Simulation summary

r2SCAN+rVV10 gives wurtzite GaN:Sc with 25% cation substitution and Sc columns running along the c axis (Ga36Sc12N48 supercell, cell shape and volume relaxed to zero stress) a Ga effective coordination number of 4.0, an average length of bonds to Ga of 1.953 Å, a Sc effective coordination number of 4.0, an average length of bonds to Sc of 2.078 Å, a N effective coordination number of 3.9 and an average length of bonds to N of 1.977 Å.

r2SCAN+rVV10 predicts that B1-phase GaN with Zn occupying 4.17% and Hf occupying 4.17% of cation sites (zero stress, one Ga44Zn2Hf2N48 special quasirandom structure (SQS)) has a Ga effective coordination number of 5.9, an average length of bonds to Ga of 2.108 Å, a Hf effective coordination number of 6.0, an average length of bonds to Hf of 2.169 Å, a Zn effective coordination number of 6.0 and an average length of bonds to Zn of 2.194 Å.

r2SCAN+rVV10 gives GaN:B (4.17 cat%), layered hexagonal structure with the layers fixed flat (ε_xx = ε_yy = 0% referred to the wurtzite phase's (0001) plane, one SQS realization, Ga46B2N48) a Ga effective coordination number of 3.1, an average length of bonds to Ga of 1.849 Å, a B effective coordination number of 3.0, an average length of bonds to B of 1.482 Å, a N effective coordination number of 2.9 and an average length of bonds to N of 1.806 Å.

r2SCAN+rVV10 gives planar-constrained hexagonal h-GaN with 12.5% of the cations replaced by Sr and 12.5% by Ti (zero stress, one Ga36Sr6Ti6N48 special quasirandom structure (SQS)) a Ga effective coordination number of 3.6, an average length of bonds to Ga of 1.964 Å, a Ti effective coordination number of 4.2, an average length of bonds to Ti of 1.984 Å, a Sr effective coordination number of 4.7 and an average length of bonds to Sr of 2.393 Å.